DFT results

With PBEsol on r2SCAN+rVV10 geometries, we obtain for a free-standing (100) film of 6 cation layers cut from monoclinic (P21/c) ZrO2 (with 1 HCl taken up on each face per 28 Å² cell) (remark: not checked against measurements; sensitive to the arrangement of H) a magnitude of the vacuum-level step across the film of 0.00 eV.